First-principles data

PBEsol predicts that Au1 Ba1 Ge1 In2 [I4mm, tetragonal] (with the lattice vectors of BaAuAl2Ge) has a phonon-limited basal-plane resistivity at 300 K of 14.85 μΩ·cm, a c-axis ρ_e-ph at 300 K of 46.21 μΩ·cm, an electron-phonon coupling constant λ of 0.312 and an electron mean free path at 300 K of 12.36 nm.

HSE06 gives Al2 Mn1 V1 [F-43m, cubic] ([110] axis strained uniaxially by -2%) a calculated smallest direct gap of 0.611 eV, an energy difference ΔE with respect to the unstrained lattice of 1.463 meV per atom and a uniaxial stress (+ tensile, − compressive) of -1.982 GPa.

SevenNet-l3i5+D3(BJ) (machine-learned potential) gives stannite Cu2HgSnSe4 [I-42m, tetragonal] ([110] axis strained uniaxially by +1%) a softest optical mode frequency at q = 0 (negative if unstable) of 28.77 cm⁻¹.

LAK gives Mo2 Nb1 V1 [F-43m, cubic] a volume of 16.4 A^3/atom.

HSE06 gives Al3 Pd1 Zr2 [R-3m, rhombohedral] (remark: without LO-TO splitting) a highest Γ-point phonon frequency of 450 cm⁻¹.

HSE06 gives Hf1 Mg1 N2 [R-3m, rhombohedral] (at a pressure of 5 GPa) a volume of 10.8 A^3/atom.

HSE06 predicts that Ag1 Cu3 Mg1 Sc1 [R3m, rhombohedral] has a volume of 16.0 A^3/atom.

r²SCAN predicts that Al4 As2 P1 Sb1 [I-42m, tetragonal] ([100] axis strained uniaxially by +1%) has an energy difference ΔE with respect to the unstrained lattice of 0.585 meV per atom and a uniaxial stress (+ tensile, − compressive) of 0.801 GPa.

HSE06 predicts that Al1 In1 N4 Sc2 [R3m, rhombohedral] ((0001) biaxial strain, ε_∥ = +2.25%, ε_⊥ = 0) has a calculated band gap of 2.08 eV.

LDA predicts that Al1 As2 B1 [Pmm2, orthorhombic] (-3% isotropic strain within the (001) plane) has an energy difference ΔE with respect to the unstrained lattice of 18.86 meV per atom and a mean biaxial stress (tension positive) of -5.966 GPa.

Experimentally, Be1 O1 (α, P63mc) has a formation enthalpy of -145.4 kcal/mol, or -3.153 eV/atom (298 K). PBEsol+D3(BJ) gives Be1 O1 [P42/mnm, tetragonal] (remark: doubtful: it includes the strain energy of another functional's geometry) a formation energy per atom of -2.76 eV per atom.

r2SCAN+D3(BJ) gives Ga5 In1 P3 Sb3 [P3m1, trigonal] (at a pressure of 2 GPa) a calculated band gap of 0.00 eV.

WC gives PdAg2F6 [P-31m] a volume of 14.0 A^3/atom.

r²SCAN gives Sn1 Ta1 V1 [Imma, orthorhombic] a N(E) within ~0.2 eV of E_F of 0.637 states/eV per atom.

WC predicts that Ag1 Mg1 Pd1 Y1 [R3m, rhombohedral] (with the lattice vectors of MgLaPdAg) has a N(E) within ~0.2 eV of E_F of 0.609 states/eV per atom and an average electron speed at the Fermi level of 5.376 10⁵ m/s.

mBEEF predicts that As1 Bi1 Cs4 P2 Sr4 [I4mm, tetragonal] has a directional harmonic mean hole mass ⟨1/m_h*⟩⁻¹ of 1.100 m0 and a Cs2Sr2PAs–Cs2Sr2PBi mixing energy (P4mm endmembers as reference) of 1.785 meV per atom.